DFT results

compound & space group & method & remark & CBM effective mass [m₀] \\
\hline
KNaLiSb & R3m, rhombohedral & GGA-PBEsol & doubtful: the gap is so narrow that the bands may be inverted & 0.09 \\